First-principles data

crystal	symmetry	system	theory	remark	result
Ba2AsVN4	No. 99	-	DFT (PBEsol)	-	electronic density of states near the Fermi level (within about 0.2 eV) 0.180 states/eV per atom
Cd5OS4	I-4m2	-	mTASK	-	average electron effective mass 0.22 m0
UOsGa5	P4/mmm	-	HSE06 hybrid DFT	-	maximum spin magnetic moment on a single atom 2.257 μB
Co2Ni3Pd3	No. 10	-	r2SCAN meta-GGA	-	electronic density of states near the Fermi level (within about 0.2 eV) 0.968 states/eV per atom; near-EF spin polarization -73.23 %; maximum spin magnetic moment on a single atom 2.039 μB
C6H22Br4N2Sn	P-1	at 3 GPa	PET-MAD-S 1.6+D3(BJ) (machine-learned potential)	-	lowest zone-centre optic mode frequency (negative when imaginary) 46.53 1/cm
Ba2SiGeTe6	P-1	P-1 order with 0% unlike pairs	r2SCAN meta-GGA	-	volume 38 Å³/atom
PtAg5	No. 189	-	EAM (force field)	-	elastic constant C44 28.68 GPa; Poisson's ratio from the Hill-averaged bulk and shear moduli 0.356; polycrystalline longitudinal sound velocity 3.726 km/s; S-wave velocity of the polycrystalline material 1.761 km/s; Debye temperature ΘD from the average sound velocity 232.5 K
Cu7In	No. 225	-	MS1	-	volume 12 Å³/atom
CoNi2Al	No. 123	-	r2SCAN+rVV10	-	formation energy from the elements -0.3 eV atom⁻¹
Sr2Fe2O5	No. 57	-0.8% uniaxial strain along [010]	rigid-ion Morse (force field)	doubtful: it relaxed to a cell whose proportions differ from the given one's by over 8%	total energy per atom referenced to zero strain 0.282 meV per atom; uniaxial stress (+ tensile, − compressive) -0.789 GPa
RbKNaP	P63mc	-	r2SCAN meta-GGA	-	volume 32 Å³/atom
BaRhO6Br	No. 149	-	DFT (PBEsol)	doubtful: two programs disagree under PBEsol	hole conductivity effective mass (directional harmonic mean) 1.340 m0